{"formula": "Ag₃AsS₄ (1 0 0)", "sg": "Pmn2₁", "case": "thickness t = 3.9 Å", "xc": "HISS", "E_vac − E_CBM [eV]": 3.26}
{"formula": "GaBAs₂ (11-20)", "sg": "P3m1", "case": "thickness t = 14.6 Å", "xc": "r²SCAN", "E_vac − E_CBM [eV]": 4.22}
{"formula": "Na₂AgCl₃ (0 0 1)", "sg": "I4/mmm", "case": "thickness t = 8.3 Å", "xc": "N12-SX", "E_vac − E_CBM [eV]": 2.14}
{"formula": "CaYIr", "case": "(110) film, about 7 Å thick", "xc": "LDA", "E_vac − E_CBM [eV]": 3.29}